Calculated properties

RPBE//r2SCAN+rVV10 predicts that the reaction HCl(g) → Cl(surface) + 1/2 H2(g) on Mo(100) surface carrying 15.2 adsorbed chlorine atoms per nm², with no termination before adsorption (0.79 nm² cell) (remark: r2SCAN+rVV10 missed its lab check; a rebuilt layer, which a real surface needn't reach; r2SCAN+rVV10's magnetism here may be an artefact) has a mean reaction energy (from zero up to this coverage) of -0.81 eV.

HSE06 on r2SCAN geometries gives an H on metal at interstitial H (charge -1) in amorphous form of InGaZnO₄ (remark: such values missed their lab check, which had only other elements; a learned potential made the glass; some sites aren't minima in HSE06; some sites include a lasting rearrangement of the glass; most sites probably have a lower form) a size of the quadrupole coupling C_Q of ²H (mean over the 9 sites where it's bonded to 2 In) of 0.060 MHz, a size of the quadrupole coupling C_Q of ²H (mean over the 7 sites where it's bonded to 1 In and 1 Ga) of 0.062 MHz, a size of the quadrupole coupling C_Q of ²H (mean over the 12 sites where it's bonded to 1 In and 1 Zn) of 0.065 MHz and a size of the quadrupole coupling C_Q of ²H (mean over the 10 sites where it's bonded to 2 Zn) of 0.066 MHz.

r2SCAN meta-GGA gives hafnium replacing aluminum (Hf(Al)) in Al₃Sc (scandium trialuminide) (space group Pm3̄m) a Bader charge of Hf of 0.36 e, a magnetic moment of Hf of 0.0 μB, a relaxation volume of 12.1 Å³, a shortest Hf-Al distance of 2.87 Å and a shortest Hf-Sc distance of 2.98 Å.

HSE06 on r2SCAN+rVV10 geometries predicts that polar orthorhombic (Pca21) HfO2 with La on 12.5% of the cation sites, Ti on 6.25% of the cation sites and compensating vacancies on 3.12% of the O sites (stress-free, one quasi-random Hf26La4Ti2O62 cell) (remark: not checked against measurements; the polar phase is strongly distorted) has a computed band gap (counting any defect levels) of 4.58 eV.

a collision-limit estimate on ωB97M(2)//PBE0-D3(BJ) predicts that the gas-phase reaction Y(triaz)3 → Y(triaz)2 + triaz (triaz: 1,3-diisopropyltriazenido) (remark: not checked against measurements; the functionals disagree widely) has a log10 of an upper bound on the high-pressure rate constant in s⁻¹ (200 °C) of -32.3, a log10 of an upper bound on the high-pressure rate constant in s⁻¹ (300 °C) of -22.5 and a log10 of an upper bound on the high-pressure rate constant in s⁻¹ (400 °C) of -15.6.

ωB97M-V/C-PCM//B3LYP-D4 gives neutral aqueous hydrolysis of Si(OSiH₃)(OH)F–OSiH₃ (a cluster mimicking SiO₂) at the Si–O bond (3 further explicit waters, in pure water, associative path) (remark: this method missed its lab check) a Gibbs energy of the product complex relative to the separated reactants (25 °C) of 25.3 kJ/mol.

HSE06 on r2SCAN geometries predicts that ZnO (hexagonal, P63mc) with 6.25% F occupancy on the O site (2.6×10²¹ cm⁻³) (periodic array of neutral dopants, at the undoped r2SCAN lattice, no spin-orbit coupling) (remark: this method missed its lab check) has a computed change in the band gap on doping (between the host-like band edges) of -0.387 eV.

ωB97M-V/C-PCM//B3LYP-D4 with no outer waters gives the aqueous equilibrium [Hf(OH)2(H2O)6]²⁺ + C5H8O2 ⇌ [Hf(C5H7O2)(OH)(H2O)4]²⁺ + 3 H2O (ligand, in any protonation state: acetylacetonate) (remark: not checked against measurements, and ωB97M-V/SMD's mean absolute error on binding constants is 8.1 log units) a log10 of the equilibrium constant at 25 °C of 9.7.

r2SCAN+rVV10//rev-vdW-DF2 predicts that adsorbed NH₃ on Al/Ni-terminated NiAl(110) (remark: the same calculation in rev-vdW-DF2 missed its lab check on binding energies) has a harmonic free energy of adsorption at 10 Pa (200 °C) of 0.12 eV, a harmonic free energy of adsorption at 10 Pa (300 °C) of 0.33 eV and a harmonic free energy of adsorption at 10 Pa (400 °C) of 0.54 eV.

r2SCAN with semicore states predicts that an In atom (bonded to 7 O at 2.05 to 2.55 Å) in a-InGaZnO (In:Ga:Zn = 4:1:1) (defect-free, quenched sample 3) (remark: such values missed their lab check, which had only other elements; a learned potential made the glass) has a quadrupole coupling C_Q of ¹¹⁵In of -340 MHz.

rev-vdW-DF2 gives the elementary step CH₃NH₂* + * → CH₃* + NH₂* on Si-terminated NbSi₂(101̄2) (remark: not checked against measurements; the surface itself rearranges) a reaction energy (each species adsorbed separately) of -1.36 eV.

B2GP-PLYP-D3(BJ)//ωB97X-D3(BJ) gives gaseous GaClI (name: chloroiodogallium) (remark: not checked against measurements) a vertical ionization energy of 8.61 eV, an adiabatic ionization energy of 7.67 eV and an adiabatic electron affinity of 3.06 eV.

r2SCAN meta-GGA gives intact Si–Si bond close to the SiO₂/Si(001) interface (0.2 Å into the amorphous SiO2 from interface 2, total charge 0, reaction: Si-Si + NH3 → Si-NH2 + H-Si) (remark: one path at one site in one model; the bonds that change differ from those named; not checked against measurements) a forward barrier of 2.92 eV, a reverse barrier of 0.82 eV and a reaction energy (final less initial state) of 2.10 eV.

r2SCAN+rVV10 gives the reaction butanal → C4H7O* + H* (as an enolate) on OH-terminated amorphous HfO₂ (6.7 OH nm⁻²) (1.19 nm² cell) (remark: one patch of a glass that a learned potential made) a H-O distance at the transition state (a bond that the reaction forms) of 1.28 Å, a O-Hf distance at the transition state (a bond that the reaction forms) of 2.19 Å, a C-H distance at the transition state (a bond that the reaction breaks) of 1.37 Å, a lower bound on the transition state's imaginary frequency of 956 cm-1 and a zero-point correction to the transition-state energy (relative to the separated reactants) of -0.07 eV.

harmonic transition-state theory on r2SCAN+rVV10//rev-vdW-DF2 gives the elementary step Al(CH₃)₂F* → Al(CH₃)F* + CH₃* on IrAl(110) with mixed Al/Ir termination (remark: the same calculation in rev-vdW-DF2 missed its lab check on barriers) a log10 of the forward rate constant in s⁻¹ (200 °C) of 11.8, a log10 of the forward rate constant in s⁻¹ (300 °C) of 12.1, a log10 of the forward rate constant in s⁻¹ (400 °C) of 12.3, a log10 of the backward rate constant in s⁻¹ (300 °C, per site at unit coverages) of 9.6 and a log10 of the reaction probability per collision from the gas (300 °C) of 0.0.

harmonic transition-state theory on r2SCAN+rVV10//rev-vdW-DF2 predicts that loss of hydrogen to the surface, cyclo[CH(SiH₂)CHCHCHCH]* → cyclo[CH(SiH)CHCHCHCH]* + H*, on Ni-terminated δ-Ni₂Si(100) (axes b < a < c) (remark: the same calculation in rev-vdW-DF2 missed its lab check on barriers) has a log10 of the forward rate constant in s⁻¹ (200 °C) of 11.4, a log10 of the forward rate constant in s⁻¹ (300 °C) of 11.8, a log10 of the forward rate constant in s⁻¹ (400 °C) of 12.1 and a log10 of the backward rate constant in s⁻¹ (300 °C, per site at unit coverages) of 11.7.

r2SCAN+rVV10 predicts that the reaction H(g) → H(surface) on Ir(111) surface carrying 3.9 adsorbed hydrogen atoms per nm², with no termination before adsorption (0.76 nm² cell) (remark: this method missed its lab check) has a mean reaction energy (from zero up to this coverage) of -2.96 eV.

r2SCAN+rVV10 predicts that the reaction Si-O + H2O → Si-OH + H-O of one molecule with one Si-O bond in amorphous La₂Si₂O₇ network (at one 1.59 Å bond picked for a low transition state, with the attacked Si bonded to 4 O, and the leaving O to 1 Si and 2 La at angles of 105° and 141° to the bond) (remark: a learned potential made the glass; other bonds change too; rough, as the saddle's unstable mode wasn't resolved; the attacked bond doesn't fully break; a higher saddle may lie on the way) has a zero-point correction to the transition-state energy (relative to the free gas and the empty glass) of 0.09 eV.

harmonic transition-state theory on RPBE//rev-vdW-DF2 gives the reaction Mo(NH3)F2* → MoF2* + NH3* on Mo/N-terminated β-Mo2N(001) a log10 of the forward rate constant in s⁻¹ (200 °C) of 5.1, a log10 of the forward rate constant in s⁻¹ (300 °C) of 6.4 and a log10 of the forward rate constant in s⁻¹ (400 °C) of 7.3.

DD-PBE0 gives self-localized holes in the peroxide configuration (q = +2) in an amorphous In-Ga-O network with 2 In to every 1 Ga (on atoms within a few Å of an O site at the top of the valence band, originally bonded to Ga at 1.81 Å, In at 2.08 Å, In at 2.14 Å) (remark: a learned potential made the glass; not checked against measurements, and a related check on crystals missed; one site in one model) a transition level below conduction band (+2/0) of 1.47 eV and a transition level above valence band (+2/0) of 1.68 eV.

B2GP-PLYP-D3(BJ)//ωB97X-D3(BJ) predicts that WO₂H₂ → WO₂H + H (gas phase) (remark: not checked against measurements) has a bond dissociation energy at 0 K of 3.42 eV.

PBE0-D3(BJ)//ωB97X-D3(BJ) gives the gas-phase oxidative addition Ru(dmbd)(CO)2 + SiH2Cl2 → RuH(SiHCl2)(dmbd)(CO)2 (dmbd: 2,3-dimethylbutadiene) (remark: the same calculation in ωB97M-V missed its lab check on transition metals' reaction enthalpies; the bond is only partly broken in the product) a reaction enthalpy at 298 K of -132.1 kJ/mol.

HSE06 hybrid DFT predicts that the O-site Cl dopant in amorphous InGaZnO (In/Ga/Zn = 1/3/2) (Fermi level at the conduction band minimum, against ½Cl2 and ½O2) (remark: a learned potential made the glass; not checked against measurements) has a standard deviation over sites of the formation energy (charge +1) of 0.30 eV.

GGA-PBEsol gives perovskite-phase CaTiO₃ ((001) film at 0% biaxial strain, space group Pnma, pseudocubic axes a ≤ b) (remark: the same calculation in r2SCAN+rVV10 missed its lab check; r2SCAN+rVV10 missed a lab check of how strain shifts anatase's soft mode) a soft-mode frequency along a of 38 cm-1, a soft-mode frequency along b of 40 cm-1, a soft-mode frequency along c of 38 cm-1, a soft-mode share of the ionic permittivity along a of 0.49, a soft-mode share of the ionic permittivity along b of 0.90 and a soft-mode share of the ionic permittivity along c of 0.86.